First-principles data

CuAlTe$_2$ (copper aluminum telluride), atomically thin sheet, +1.5% uniaxial strain in its plane, at right angles to a shortest lattice vector / DFT (PBEsol) / electron affinity (EA) 3.56 eV
Ga$_6$TeSe$_3$S$_2$, atomically thin sheet / HSE06@PBE (remark: doubtful) / electron affinity (EA) 3.50 eV